Computed values

* additional O atom in a-Ta2N, average over structural realizations: DFT-r2SCAN (remark: not checked against measurements; the glass itself settled at a site, which makes this unsure; a most stable site has a host atom moved to another place, and a lower one may have been missed; a cell of the glass isn't fully settled; a learned potential made the glass) zero-point correction to the solution energy at the most stable site (from triplet O2 gas) 0.03 eV
* additional F atom in a-TaC, average over structural realizations: DFT-r2SCAN (remark: not checked against measurements; the glass itself settled at a site, which makes this unsure; a most stable site has a host atom moved to another place, and a lower one may have been missed; a site's energy may be too low, if the glass itself settled; a learned potential made the glass) ZPE correction to E_s at the most stable site from F2 gas 0.02 eV